DFT results

crystal & space group & system & method & remark & calculated band gap [eV] \\
\hline
ordered Sc0.5Al0.5N & R-3m, #166 & - & GGA-PBEsol & - & 0.4 \\
magnesium nickel nitride Mg2NiN2 & C2/m, #12 & +3% biaxial strain in the (001) plane & HSE & doubtful & 1.0 \\
ordered Hf0.5Zr0.5SeTe & P-3m1, #164 & -1% biaxial strain in the (0001) plane & HSE06+D3(BJ) & - & 0.0 \\
LiYRhSb & F-43m & on the lattice of LiScRhSb & DD-r2SCANH & - & 1.3 \\